Simulation summary

formula & case & method & remark & net Bader charge of the reacting Mo atom at the TS [e] & net Bader charge of the reacting Cl atom at the TS [e] \\
\hline
clean Pt(111) & reaction MoO2Cl2 → MoO2Cl* + Cl* at a full inhibitor layer of ethanol (bound by EtOH → C2H5O* + ½ H2; 4.2 per nm²), 1.67 nm² cell & r²SCAN+rVV10 & the inhibitors move aside, over an unknown barrier; the reference layer relaxed to a lower form & 2.19 & -0.46 \\